First-principles data

Within r²SCAN, Ca$_4$MnS$_5$ in P4/nmm is found to have a formation energy of -2.14 eV per atom.
BaFe$_2$(PO$_4$)$_2$ in P$\bar{1}$ was studied in r²SCAN, where its volume equals 12.3 Å³ per atom.
Within r2SCAN+U+rVV10, MnThI$_6$ in R3 is found to have a density of 5.28 g/cm³ and an energy above competing phases of 17 meV/atom.
Mn4Ni3Cu3Si2 in C2/m was studied in r²SCAN, where its largest atomic moment equals 3.93 μB, its magnetisation equals 0.00 T, its size of the spin polarisation at Fermi level equals 0.0 % and its lead of parallel spins over the best other order equals -134 meV per magnetic atom.
C$_2$HO$_2$NS$_2$ in P2$_1$/c was studied in rev-vdW-DF2, where its magnetic moment equals 0.00 μB per atom.
Mn$_6$P$_2$Se$_3$ in R3m was studied in r2SCAN+rVV10, where its lead of the lowest order, collinear or not, over parallel spins equals 231 meV per magnetic atom.
NaBeP in P$\bar{6}$m2 was studied in HSEsol, where its volume equals 17.1 Å³ per atom.
Within r²SCAN, KNaV2O6 in C2 is found to have a calculated least direct gap of 3.59 eV.